Calculations on VTa4TiC4 [#12] with DFT-PBEsol yield a shortest distance from Ti to its first shell of neighbours of 2.164 Å and a longest distance from Ti to its first shell of neighbours of 2.167 Å.
Calculations on Ru2TiHfO8 [#10] with DFT (r2SCAN) yield a shortest distance from Ti to its first shell of neighbours of 1.984 Å and a longest distance from Ti to its first shell of neighbours of 1.989 Å.
Calculations on PtTi3Si4 [#6] with DFT (r2SCAN) yield a shortest distance from Ti to its first shell of neighbours of 2.499 Å and a longest distance from Ti to its first shell of neighbours of 2.783 Å.
Calculations on Ti2SiO6 [#5] with DFT-PBEsol yield a shortest distance from Ti to its first shell of neighbours of 1.803 Å and a longest distance from Ti to its first shell of neighbours of 1.814 Å.
With DFT (r2SCAN), we obtain for HfTi3Si4 [Pm] a shortest distance from Ti to its first shell of neighbours of 2.563 Å and a longest distance from Ti to its first shell of neighbours of 2.826 Å.
Calculations on Ti8CN3 [#10] with DFT (r2SCAN) yield a shortest distance from Ti to its first shell of neighbours of 2.075 Å and a longest distance from Ti to its first shell of neighbours of 2.101 Å.
With DFT-PBEsol, we obtain for MoNb2TiC2 [#8] a shortest distance from Ti to its first shell of neighbours of 2.134 Å and a longest distance from Ti to its first shell of neighbours of 2.147 Å.
Calculations on Ti2HfN3 [#12] with DFT-PBEsol yield a shortest distance from Ti to its first shell of neighbours of 2.053 Å and a longest distance from Ti to its first shell of neighbours of 2.224 Å.
Calculations on SrPbTi2O6 [I4mm] (-2.25% uniaxial strain along [001], other dimensions held) with DFT-PBEsol (remark: doubtful) yield a shortest distance from Ti to its first shell of neighbours of 1.846 Å and a longest distance from Ti to its first shell of neighbours of 2.056 Å.
With DFT-PBE, we obtain for TiV2NbO8 [Pm] a shortest distance from Ti to its first shell of neighbours of 1.875 Å and a longest distance from Ti to its first shell of neighbours of 1.974 Å.
With DFT-PBEsol, we obtain for HfZr2TiO8 [Pm] a shortest distance from Ti to its first shell of neighbours of 1.804 Å and a longest distance from Ti to its first shell of neighbours of 2.012 Å.
Calculations on Hf2TiN3 [Immm] (+3% biaxial strain in the (010) plane) with DFT-PBEsol (remark: doubtful) yield a shortest distance from Ti to its first shell of neighbours of 2.181 Å.